First-principles data

PBEsol run on TaC [P63/mmc], neutral C vacancy, 36-atom cell finished: N(E) within ~0.4 eV of E_F = 0.478 states/eV per atom
r2SCAN run on tetragonal BiCaCu [#129], Sn_Bi defect, 1 in 8 finished: N(E) within ~0.4 eV of E_F = 0.157 states/eV per atom
MACE-MPA-0 (machine-learned potential) run on tetragonal CGe3Si2(100) [#119], 3.7 Å film, hydrogen-capped finished: surface energy referenced to the bulk and molecular H2 = -0.224 J m-2
HSE06 run on monoclinic CaSr2Zn9(100) [#12], 13.5 Å film finished: E_vac − E_F = 2.82 eV